First-principles data

Task: estimate the CCSD(T)//PBE0-D3(BJ) result for the gas-phase reaction Si(CH2tBu)Cl3 → SiCl3 + CH2tBu.
Answer: bond dissociation enthalpy at 298 K 378.3 kJ/mol

Task: estimate the RPBE on r2SCAN geometries result for vacancy-assisted Al migration in trigonal ditungsten carbide in P-31m, no. 162 (on W's site, paired with a vacancy of W) (remark: not checked against measurements; activation energies built on it missed their lab check).
Answer: migration barrier (along [001]) 2.69 eV, upper bound on the migration barrier (in all three dimensions) 3.17 eV and top of the highest hop in which the guest moves (above the lowest guest-vacancy pair) 1.05 eV

Task: estimate the r2SCAN-D4//ωB97X-D3(BJ) result for the product complex for the gas-phase ligand-exchange reaction MoO2I2 + SiH(CH3)3 → MoH(O)2I + SiI(CH3)3 (singlet) (remark: not checked against measurements).
Answer: enthalpy at 298 K relative to the separated reactants 27.1 kJ/mol

Task: estimate the DD-r2SCAN result for vanadium at an interstitial site in zinc-blende SiGe (an ordered alloy, net spin 4 μB at charge +1 and 3 μB at charge 0, in a metastable form at charge 0) (remark: a lower electronic state was found; such values missed their lab check).
Answer: relaxation energy (charge +1, from the geometry of charge 0) 0.06 eV, Huang Rhys factor (charge +1, from the geometry of charge 0) 2.9, effective phonon energy (charge +1, along the +1/0 configuration coordinate) 20 meV, effective phonon energy (charge 0, along the +1/0 configuration coordinate) 17 meV and emission width at 0 K (hole capture at charge 0) 0.09 eV